Relaxed structures from a DFT study of HCO adsorbed on Ir(111) precovered with 2.9 CH2CHCH2 per nm²

They can include metastable forms and reference structures, such as a clean host or a free molecule. Learned potentials proposed many of the starting structures, and made any amorphous part.

A slab (C10H16Ir96O), relaxed in rev-vdW-DF2 with the first 64 atoms held:
123
Lattice="10.9144 0 0 -5.4572 9.4522 0 0 0 27.5" pbc="T T F"
Ir 1.364 0.788 6
Ir 4.093 0.788 6
Ir 6.822 0.788 6
Ir 9.55 0.788 6
Ir 0 3.151 6
Ir 2.729 3.151 6
Ir 5.457 3.151 6
Ir 8.186 3.151 6
Ir -1.364 5.514 6
Ir 1.364 5.514 6
Ir 4.093 5.514 6
Ir 6.822 5.514 6
Ir -2.729 7.877 6
Ir 0 7.877 6
Ir 2.729 7.877 6
Ir 5.457 7.877 6
Ir 0 0 8.228
Ir 2.729 0 8.228
Ir 5.457 0 8.228
Ir 8.186 0 8.228
Ir -1.364 2.363 8.228
Ir 1.364 2.363 8.228
Ir 4.093 2.363 8.228
Ir 6.822 2.363 8.228
Ir -2.729 4.726 8.228
Ir 0 4.726 8.228
Ir 2.729 4.726 8.228
Ir 5.457 4.726 8.228
Ir -4.093 7.089 8.228
Ir -1.364 7.089 8.228
Ir 1.364 7.089 8.228
Ir 4.093 7.089 8.228
Ir 0 1.575 10.456
Ir 2.729 1.575 10.456
Ir 5.457 1.575 10.456
Ir 8.186 1.575 10.456
Ir -1.364 3.938 10.456
Ir 1.364 3.938 10.456
Ir 4.093 3.938 10.456
Ir 6.822 3.938 10.456
Ir -2.729 6.301 10.456
Ir 0 6.301 10.456
Ir 2.729 6.301 10.456
Ir 5.457 6.301 10.456
Ir -4.093 8.665 10.456
Ir -1.364 8.665 10.456
Ir 1.364 8.665 10.456
Ir 4.093 8.665 10.456
Ir 1.364 0.788 12.684
Ir 4.093 0.788 12.684
Ir 6.822 0.788 12.684
Ir 9.55 0.788 12.684
Ir 0 3.151 12.684
Ir 2.729 3.151 12.684
Ir 5.457 3.151 12.684
Ir 8.186 3.151 12.684
Ir -1.364 5.514 12.684
Ir 1.364 5.514 12.684
Ir 4.093 5.514 12.684
Ir 6.822 5.514 12.684
Ir -2.729 7.877 12.684
Ir 0 7.877 12.684
Ir 2.729 7.877 12.684
Ir 5.457 7.877 12.684
Ir 8.18 0.001 14.918
Ir 10.903 0.002 14.897
Ir 9.55 2.349 14.92
Ir 1.347 2.354 14.907
Ir 4.102 2.358 14.895
Ir 6.823 2.354 14.923
Ir -2.722 4.727 14.88
Ir 0.014 4.737 14.881
Ir 2.749 4.725 14.926
Ir 5.458 4.719 14.908
Ir -1.359 7.074 14.934
Ir 1.376 7.098 14.929
Ir 4.104 7.079 14.933
Ir 6.826 7.071 14.921
Ir -2.723 9.437 14.871
Ir 0.018 9.45 14.904
Ir 2.709 1.546 17.037
Ir 1.355 3.919 17.036
Ir 6.868 3.933 17.032
Ir -1.334 3.973 17.042
Ir 4.096 8.647 17.047
Ir -4.08 8.689 17.05
Ir -1.393 8.693 17.043
Ir 4.088 3.924 17.111
Ir 2.743 6.273 17.148
Ir 8.197 1.598 17.161
Ir -2.686 6.316 17.22
Ir 0.038 6.292 17.184
Ir 5.456 6.323 17.157
Ir 1.335 8.691 17.152
Ir 0.018 1.569 17.298
Ir 5.45 1.595 17.256
C 5.01 2.221 19.035
O 4.399 3.324 19.2
C 2.198 6.117 19.195
C 0.84 6.733 19.172
C 0.905 8.224 19.191
C 9.974 1.109 19.297
C 8.612 1.673 19.252
C 6.959 5.674 19.272
C 5.654 6.294 19.287
C 0.257 1.871 19.428
H 6.979 4.576 19.372
C -2.705 6.36 19.369
H 10.039 0.03 19.493
H 2.214 5.069 19.529
H -0.033 8.698 19.519
H 8.578 2.717 19.599
H 0.172 2.929 19.695
H 4.862 5.657 19.691
H -1.864 5.775 19.749
H 5.639 7.317 19.683
H -2.735 7.394 19.731
H 7.865 1.062 19.773
H 1.16 1.377 19.797
H 0.091 6.269 19.837
H 2.938 6.706 19.764
H 1.752 8.614 19.782
H 5.26 1.668 19.969

A slab (C10H16Ir96O), relaxed in rev-vdW-DF2 with the first 64 atoms held:
123
Lattice="10.9144 0 0 -5.4572 9.4522 0 0 0 27.5" pbc="T T F"
Ir 1.364 0.788 6
Ir 4.093 0.788 6
Ir 6.822 0.788 6
Ir 9.55 0.788 6
Ir 0 3.151 6
Ir 2.729 3.151 6
Ir 5.457 3.151 6
Ir 8.186 3.151 6
Ir -1.364 5.514 6
Ir 1.364 5.514 6
Ir 4.093 5.514 6
Ir 6.822 5.514 6
Ir -2.729 7.877 6
Ir 0 7.877 6
Ir 2.729 7.877 6
Ir 5.457 7.877 6
Ir 0 0 8.228
Ir 2.729 0 8.228
Ir 5.457 0 8.228
Ir 8.186 0 8.228
Ir -1.364 2.363 8.228
Ir 1.364 2.363 8.228
Ir 4.093 2.363 8.228
Ir 6.822 2.363 8.228
Ir -2.729 4.726 8.228
Ir 0 4.726 8.228
Ir 2.729 4.726 8.228
Ir 5.457 4.726 8.228
Ir -4.093 7.089 8.228
Ir -1.364 7.089 8.228
Ir 1.364 7.089 8.228
Ir 4.093 7.089 8.228
Ir 0 1.575 10.456
Ir 2.729 1.575 10.456
Ir 5.457 1.575 10.456
Ir 8.186 1.575 10.456
Ir -1.364 3.938 10.456
Ir 1.364 3.938 10.456
Ir 4.093 3.938 10.456
Ir 6.822 3.938 10.456
Ir -2.729 6.301 10.456
Ir 0 6.301 10.456
Ir 2.729 6.301 10.456
Ir 5.457 6.301 10.456
Ir -4.093 8.665 10.456
Ir -1.364 8.665 10.456
Ir 1.364 8.665 10.456
Ir 4.093 8.665 10.456
Ir 1.364 0.788 12.684
Ir 4.093 0.788 12.684
Ir 6.822 0.788 12.684
Ir 9.55 0.788 12.684
Ir 0 3.151 12.684
Ir 2.729 3.151 12.684
Ir 5.457 3.151 12.684
Ir 8.186 3.151 12.684
Ir -1.364 5.514 12.684
Ir 1.364 5.514 12.684
Ir 4.093 5.514 12.684
Ir 6.822 5.514 12.684
Ir -2.729 7.877 12.684
Ir 0 7.877 12.684
Ir 2.729 7.877 12.684
Ir 5.457 7.877 12.684
Ir -0.004 0.01 14.894
Ir 8.18 0.007 14.923
Ir 1.346 2.355 14.908
Ir 4.105 2.352 14.891
Ir 6.823 2.351 14.916
Ir 9.551 2.355 14.919
Ir -2.725 4.734 14.881
Ir 0.004 4.745 14.898
Ir 2.748 4.716 14.91
Ir 5.457 4.722 14.914
Ir -1.348 7.077 14.924
Ir 1.363 7.097 14.927
Ir 4.114 7.089 14.909
Ir 6.822 7.075 14.916
Ir -2.714 9.438 14.874
Ir 0.022 9.448 14.906
Ir 2.711 1.544 17.039
Ir 1.371 3.932 17.038
Ir 6.86 3.926 17.024
Ir -1.359 3.968 17.039
Ir 2.76 6.284 17.047
Ir 4.112 8.641 17.038
Ir -4.078 8.687 17.045
Ir -1.392 8.685 17.043
Ir 4.072 3.931 17.117
Ir 8.194 1.6 17.169
Ir -2.722 6.313 17.161
Ir 1.381 8.662 17.158
Ir 0.023 1.573 17.286
Ir 5.448 1.589 17.257
Ir 0.03 6.284 17.294
Ir 5.458 6.297 17.284
C 4.978 2.204 19.033
O 4.369 3.307 19.205
C 1.189 8.293 19.249
C 9.981 1.137 19.294
C 8.623 1.709 19.255
C 6.41 5.751 19.266
C -3.145 6.314 19.252
C 0.117 7.278 19.301
C 0.275 1.882 19.415
H 6.334 4.669 19.437
C 0.349 5.876 19.4
C 5.214 6.509 19.42
H 10.032 0.06 19.494
H 8.588 2.757 19.587
H 1.365 5.527 19.613
H -3.106 7.345 19.633
H -0.882 7.648 19.554
H 2.151 7.928 19.639
H 0.212 2.941 19.682
H 5.306 7.55 19.742
H 0.897 9.228 19.744
H 7.886 1.103 19.794
H 1.172 1.376 19.781
H -0.437 5.237 19.809
H -2.42 5.669 19.765
H 4.318 5.992 19.775
H 5.211 1.643 19.968

A slab (C10H16Ir96O), relaxed in rev-vdW-DF2 with the first 64 atoms held:
123
Lattice="10.9144 0 0 -5.4572 9.4522 0 0 0 27.5" pbc="T T F"
Ir 1.364 0.788 6
Ir 4.093 0.788 6
Ir 6.822 0.788 6
Ir 9.55 0.788 6
Ir 0 3.151 6
Ir 2.729 3.151 6
Ir 5.457 3.151 6
Ir 8.186 3.151 6
Ir -1.364 5.514 6
Ir 1.364 5.514 6
Ir 4.093 5.514 6
Ir 6.822 5.514 6
Ir -2.729 7.877 6
Ir 0 7.877 6
Ir 2.729 7.877 6
Ir 5.457 7.877 6
Ir 0 0 8.228
Ir 2.729 0 8.228
Ir 5.457 0 8.228
Ir 8.186 0 8.228
Ir -1.364 2.363 8.228
Ir 1.364 2.363 8.228
Ir 4.093 2.363 8.228
Ir 6.822 2.363 8.228
Ir -2.729 4.726 8.228
Ir 0 4.726 8.228
Ir 2.729 4.726 8.228
Ir 5.457 4.726 8.228
Ir -4.093 7.089 8.228
Ir -1.364 7.089 8.228
Ir 1.364 7.089 8.228
Ir 4.093 7.089 8.228
Ir 0 1.575 10.456
Ir 2.729 1.575 10.456
Ir 5.457 1.575 10.456
Ir 8.186 1.575 10.456
Ir -1.364 3.938 10.456
Ir 1.364 3.938 10.456
Ir 4.093 3.938 10.456
Ir 6.822 3.938 10.456
Ir -2.729 6.301 10.456
Ir 0 6.301 10.456
Ir 2.729 6.301 10.456
Ir 5.457 6.301 10.456
Ir -4.093 8.665 10.456
Ir -1.364 8.665 10.456
Ir 1.364 8.665 10.456
Ir 4.093 8.665 10.456
Ir 1.364 0.788 12.684
Ir 4.093 0.788 12.684
Ir 6.822 0.788 12.684
Ir 9.55 0.788 12.684
Ir 0 3.151 12.684
Ir 2.729 3.151 12.684
Ir 5.457 3.151 12.684
Ir 8.186 3.151 12.684
Ir -1.364 5.514 12.684
Ir 1.364 5.514 12.684
Ir 4.093 5.514 12.684
Ir 6.822 5.514 12.684
Ir -2.729 7.877 12.684
Ir 0 7.877 12.684
Ir 2.729 7.877 12.684
Ir 5.457 7.877 12.684
Ir -1.361 2.359 14.889
Ir 1.381 2.354 14.911
Ir 4.086 2.357 14.917
Ir 6.817 2.364 14.876
Ir 0.009 4.709 14.928
Ir 2.728 4.712 14.931
Ir 5.458 4.727 14.92
Ir 8.194 4.707 14.924
Ir -1.355 7.079 14.873
Ir 1.386 7.094 14.909
Ir 4.104 7.089 14.912
Ir 6.823 7.075 14.899
Ir -2.724 9.437 14.893
Ir 0.02 9.44 14.912
Ir 2.739 9.435 14.921
Ir -5.454 9.45 14.91
Ir -0.01 1.542 17.046
Ir 5.484 1.557 17.034
Ir 8.179 1.603 17.04
Ir -2.686 6.295 17.033
Ir 2.755 6.284 17.049
Ir 2.742 1.593 17.096
Ir 4.111 3.913 17.144
Ir 0.006 6.331 17.054
Ir -1.385 3.945 17.189
Ir 6.81 3.919 17.172
Ir 1.385 3.96 17.171
Ir 5.501 6.314 17.162
Ir -1.368 8.637 17.168
Ir 4.123 8.65 17.157
Ir -4.078 8.65 17.165
Ir 1.354 8.665 17.305
C -2.734 9.058 18.733
O 2.735 0.892 19.065
C 4.686 3.765 19.189
C 6.055 4.357 19.168
C 6.02 5.849 19.183
H -0.01 2.147 19.339
C -0.008 3.25 19.262
C -1.276 3.918 19.333
C 1.28 3.886 19.314
C 3.71 8.676 19.254
C 2.324 9.176 19.289
C 1.171 8.353 19.442
H 7.655 0.8 19.473
H 4.649 2.718 19.527
H 6.98 6.302 19.475
H 3.8 7.655 19.646
H -2.738 8.366 19.598
H 2.089 3.249 19.68
H 8.811 3.316 19.719
H -1.258 4.943 19.724
H 1.289 4.902 19.726
H 1.316 7.304 19.716
H 4.432 9.346 19.74
H 6.798 3.88 19.831
H 3.958 4.373 19.753
H 5.211 6.271 19.804
H 0.25 8.801 19.823

A slab (C10H16Ir96O), relaxed in rev-vdW-DF2 with the first 64 atoms held:
123
Lattice="10.9144 0 0 -5.4572 9.4522 0 0 0 27.5" pbc="T T F"
Ir 1.364 0.788 6
Ir 4.093 0.788 6
Ir 6.822 0.788 6
Ir 9.55 0.788 6
Ir 0 3.151 6
Ir 2.729 3.151 6
Ir 5.457 3.151 6
Ir 8.186 3.151 6
Ir -1.364 5.514 6
Ir 1.364 5.514 6
Ir 4.093 5.514 6
Ir 6.822 5.514 6
Ir -2.729 7.877 6
Ir 0 7.877 6
Ir 2.729 7.877 6
Ir 5.457 7.877 6
Ir 0 0 8.228
Ir 2.729 0 8.228
Ir 5.457 0 8.228
Ir 8.186 0 8.228
Ir -1.364 2.363 8.228
Ir 1.364 2.363 8.228
Ir 4.093 2.363 8.228
Ir 6.822 2.363 8.228
Ir -2.729 4.726 8.228
Ir 0 4.726 8.228
Ir 2.729 4.726 8.228
Ir 5.457 4.726 8.228
Ir -4.093 7.089 8.228
Ir -1.364 7.089 8.228
Ir 1.364 7.089 8.228
Ir 4.093 7.089 8.228
Ir 0 1.575 10.456
Ir 2.729 1.575 10.456
Ir 5.457 1.575 10.456
Ir 8.186 1.575 10.456
Ir -1.364 3.938 10.456
Ir 1.364 3.938 10.456
Ir 4.093 3.938 10.456
Ir 6.822 3.938 10.456
Ir -2.729 6.301 10.456
Ir 0 6.301 10.456
Ir 2.729 6.301 10.456
Ir 5.457 6.301 10.456
Ir -4.093 8.665 10.456
Ir -1.364 8.665 10.456
Ir 1.364 8.665 10.456
Ir 4.093 8.665 10.456
Ir 1.364 0.788 12.684
Ir 4.093 0.788 12.684
Ir 6.822 0.788 12.684
Ir 9.55 0.788 12.684
Ir 0 3.151 12.684
Ir 2.729 3.151 12.684
Ir 5.457 3.151 12.684
Ir 8.186 3.151 12.684
Ir -1.364 5.514 12.684
Ir 1.364 5.514 12.684
Ir 4.093 5.514 12.684
Ir 6.822 5.514 12.684
Ir -2.729 7.877 12.684
Ir 0 7.877 12.684
Ir 2.729 7.877 12.684
Ir 5.457 7.877 12.684
Ir 5.474 0.003 14.901
Ir 8.188 0.001 14.929
Ir 9.547 2.35 14.927
Ir 1.349 2.358 14.889
Ir 4.099 2.356 14.894
Ir 6.82 2.352 14.902
Ir -2.721 4.711 14.879
Ir 0.005 4.726 14.902
Ir 2.748 4.733 14.928
Ir 5.453 4.741 14.937
Ir -1.341 7.086 14.883
Ir 1.377 7.095 14.93
Ir 4.097 7.09 14.921
Ir 6.817 7.085 14.925
Ir -2.734 9.432 14.89
Ir 5.452 9.441 14.914
Ir 2.701 1.551 17.029
Ir 1.38 3.914 17.027
Ir 6.857 3.96 17.027
Ir -1.375 8.659 17.03
Ir 4.085 3.927 17.116
Ir -2.662 6.264 17.051
Ir 2.729 6.277 17.148
Ir 4.064 8.677 17.058
Ir 0.037 1.576 17.15
Ir 5.438 1.59 17.222
Ir 8.158 1.59 17.162
Ir -1.354 3.926 17.199
Ir 0.005 6.303 17.19
Ir -4.048 8.653 17.156
Ir 1.332 8.689 17.162
Ir 5.484 6.295 17.25
C 4.953 2.167 19.012
C -0.111 2.152 19.198
C 8.334 2.173 19.206
C -1.338 3.001 19.182
O 4.341 3.265 19.191
C 2.156 6.105 19.193
C 0.809 6.746 19.178
C 0.901 8.238 19.202
C 5.602 7.45 19.289
C -4.132 8.317 19.256
C 5.647 6.033 19.395
H 0.793 2.679 19.535
H 7.45 2.732 19.546
H 2.147 5.053 19.516
H 4.635 7.946 19.464
H -0.029 8.724 19.531
H -3.214 7.816 19.591
H 6.606 5.577 19.663
H -0.242 1.221 19.777
H 8.43 1.237 19.783
H -1.329 3.893 19.834
H 4.774 5.5 19.773
H 0.038 6.291 19.825
H 2.896 6.669 19.786
H 1.757 8.623 19.785
H -4.266 9.283 19.753
H 5.179 1.586 19.935

A slab (C10H16Ir96O), relaxed in rev-vdW-DF2 with the first 64 atoms held:
123
Lattice="10.9144 0 0 -5.4572 9.4522 0 0 0 27.5" pbc="T T F"
Ir 1.364 0.788 6
Ir 4.093 0.788 6
Ir 6.822 0.788 6
Ir 9.55 0.788 6
Ir 0 3.151 6
Ir 2.729 3.151 6
Ir 5.457 3.151 6
Ir 8.186 3.151 6
Ir -1.364 5.514 6
Ir 1.364 5.514 6
Ir 4.093 5.514 6
Ir 6.822 5.514 6
Ir -2.729 7.877 6
Ir 0 7.877 6
Ir 2.729 7.877 6
Ir 5.457 7.877 6
Ir 0 0 8.228
Ir 2.729 0 8.228
Ir 5.457 0 8.228
Ir 8.186 0 8.228
Ir -1.364 2.363 8.228
Ir 1.364 2.363 8.228
Ir 4.093 2.363 8.228
Ir 6.822 2.363 8.228
Ir -2.729 4.726 8.228
Ir 0 4.726 8.228
Ir 2.729 4.726 8.228
Ir 5.457 4.726 8.228
Ir -4.093 7.089 8.228
Ir -1.364 7.089 8.228
Ir 1.364 7.089 8.228
Ir 4.093 7.089 8.228
Ir 0 1.575 10.456
Ir 2.729 1.575 10.456
Ir 5.457 1.575 10.456
Ir 8.186 1.575 10.456
Ir -1.364 3.938 10.456
Ir 1.364 3.938 10.456
Ir 4.093 3.938 10.456
Ir 6.822 3.938 10.456
Ir -2.729 6.301 10.456
Ir 0 6.301 10.456
Ir 2.729 6.301 10.456
Ir 5.457 6.301 10.456
Ir -4.093 8.665 10.456
Ir -1.364 8.665 10.456
Ir 1.364 8.665 10.456
Ir 4.093 8.665 10.456
Ir 1.364 0.788 12.684
Ir 4.093 0.788 12.684
Ir 6.822 0.788 12.684
Ir 9.55 0.788 12.684
Ir 0 3.151 12.684
Ir 2.729 3.151 12.684
Ir 5.457 3.151 12.684
Ir 8.186 3.151 12.684
Ir -1.364 5.514 12.684
Ir 1.364 5.514 12.684
Ir 4.093 5.514 12.684
Ir 6.822 5.514 12.684
Ir -2.729 7.877 12.684
Ir 0 7.877 12.684
Ir 2.729 7.877 12.684
Ir 5.457 7.877 12.684
Ir 9.547 2.347 14.882
Ir 1.38 2.37 14.926
Ir 4.089 2.353 14.9
Ir 6.84 2.366 14.921
Ir 0.016 4.719 14.921
Ir 2.724 4.742 14.905
Ir 5.474 4.72 14.916
Ir 8.181 4.721 14.905
Ir -4.08 7.079 14.899
Ir -1.369 7.078 14.899
Ir 1.377 7.092 14.918
Ir 4.089 7.092 14.917
Ir -2.731 9.433 14.89
Ir 0.007 9.442 14.9
Ir 2.727 9.437 14.923
Ir 5.454 9.444 14.897
Ir 0 1.571 17.032
Ir 5.439 1.575 17.033
Ir -1.347 3.9 17.041
Ir 4.121 3.931 17.037
Ir 2.739 1.602 17.088
Ir -2.726 6.261 17.143
Ir -0.017 6.315 17.056
Ir 2.729 6.304 17.148
Ir 5.455 6.312 17.052
Ir 8.211 1.531 17.164
Ir -4.079 8.649 17.164
Ir -1.364 8.643 17.173
Ir 1.309 8.675 17.157
Ir 4.159 8.657 17.168
Ir 1.348 3.938 17.28
Ir 6.817 3.909 17.299
C -2.722 9.08 18.733
O 2.728 0.914 19.058
C 8.204 0.673 19.163
C -2.896 5.874 19.239
C 2.575 5.868 19.238
C 1.48 9.332 19.187
C 3.967 9.263 19.205
C 2.295 4.419 19.26
C 7.716 4.43 19.284
H 3.148 3.748 19.441
C 0.996 3.852 19.414
C 6.402 3.894 19.42
H 10.325 0.344 19.542
H 6.056 0.466 19.491
H 8.56 3.76 19.495
H -3.716 6.49 19.635
H -2.72 8.4 19.604
H 0.176 4.51 19.717
H 5.592 4.579 19.687
H -1.936 6.131 19.709
H 3.532 6.131 19.71
H 1.751 6.461 19.656
H 8.23 1.563 19.819
H 0.921 2.818 19.762
H 6.279 2.877 19.802
H 3.843 8.334 19.786
H 1.534 8.415 19.797

A slab (C9H15Ir96), relaxed in rev-vdW-DF2 with the first 64 atoms held:
120
Lattice="10.9144 0 0 -5.4572 9.4522 0 0 0 27.5" pbc="T T F"
Ir 1.364 0.788 6
Ir 4.093 0.788 6
Ir 6.822 0.788 6
Ir 9.55 0.788 6
Ir 0 3.151 6
Ir 2.729 3.151 6
Ir 5.457 3.151 6
Ir 8.186 3.151 6
Ir -1.364 5.514 6
Ir 1.364 5.514 6
Ir 4.093 5.514 6
Ir 6.822 5.514 6
Ir -2.729 7.877 6
Ir 0 7.877 6
Ir 2.729 7.877 6
Ir 5.457 7.877 6
Ir 0 0 8.228
Ir 2.729 0 8.228
Ir 5.457 0 8.228
Ir 8.186 0 8.228
Ir -1.364 2.363 8.228
Ir 1.364 2.363 8.228
Ir 4.093 2.363 8.228
Ir 6.822 2.363 8.228
Ir -2.729 4.726 8.228
Ir 0 4.726 8.228
Ir 2.729 4.726 8.228
Ir 5.457 4.726 8.228
Ir -4.093 7.089 8.228
Ir -1.364 7.089 8.228
Ir 1.364 7.089 8.228
Ir 4.093 7.089 8.228
Ir 0 1.575 10.456
Ir 2.729 1.575 10.456
Ir 5.457 1.575 10.456
Ir 8.186 1.575 10.456
Ir -1.364 3.938 10.456
Ir 1.364 3.938 10.456
Ir 4.093 3.938 10.456
Ir 6.822 3.938 10.456
Ir -2.729 6.301 10.456
Ir 0 6.301 10.456
Ir 2.729 6.301 10.456
Ir 5.457 6.301 10.456
Ir -4.093 8.665 10.456
Ir -1.364 8.665 10.456
Ir 1.364 8.665 10.456
Ir 4.093 8.665 10.456
Ir 1.364 0.788 12.684
Ir 4.093 0.788 12.684
Ir 6.822 0.788 12.684
Ir 9.55 0.788 12.684
Ir 0 3.151 12.684
Ir 2.729 3.151 12.684
Ir 5.457 3.151 12.684
Ir 8.186 3.151 12.684
Ir -1.364 5.514 12.684
Ir 1.364 5.514 12.684
Ir 4.093 5.514 12.684
Ir 6.822 5.514 12.684
Ir -2.729 7.877 12.684
Ir 0 7.877 12.684
Ir 2.729 7.877 12.684
Ir 5.457 7.877 12.684
Ir 10.906 0.001 14.9
Ir 1.344 2.351 14.912
Ir 4.099 2.363 14.897
Ir 6.843 2.364 14.915
Ir 9.555 2.35 14.922
Ir -2.72 4.731 14.892
Ir 0.012 4.733 14.888
Ir 2.733 4.734 14.892
Ir 5.465 4.734 14.893
Ir -1.362 7.07 14.938
Ir 1.377 7.094 14.925
Ir 4.104 7.082 14.938
Ir 6.826 7.073 14.928
Ir -2.731 9.439 14.882
Ir 0.017 9.434 14.895
Ir 2.732 9.447 14.921
Ir 1.373 3.919 17.039
Ir -1.333 3.968 17.048
Ir -1.39 8.697 17.049
Ir 2.756 1.568 17.065
Ir 5.452 1.582 17.067
Ir 4.098 3.907 17.056
Ir 6.83 3.909 17.052
Ir 4.103 8.644 17.051
Ir -4.073 8.691 17.056
Ir 1.332 8.691 17.146
Ir 8.182 1.599 17.172
Ir -2.684 6.307 17.213
Ir 0.045 6.291 17.188
Ir 2.749 6.251 17.153
Ir 5.45 6.309 17.168
Ir 0.025 1.57 17.292
C 2.194 6.126 19.203
C 0.839 6.749 19.176
C 0.915 8.24 19.192
C 9.957 1.089 19.292
C 8.608 1.679 19.258
C 6.952 5.64 19.271
C 5.648 6.264 19.296
C 0.253 1.828 19.428
H 6.969 4.54 19.362
C -2.71 6.325 19.364
H 10.002 0.006 19.476
H -0.011 8.731 19.525
H 8.597 2.724 19.601
H 2.197 5.082 19.55
H 0.186 2.884 19.708
H 4.853 5.628 19.699
H -1.868 5.736 19.738
H 5.636 7.283 19.704
H -2.737 7.356 19.734
H 7.85 1.086 19.783
H 1.148 1.316 19.791
H 0.085 6.291 19.839
H 2.936 6.717 19.765
H 1.774 8.623 19.768
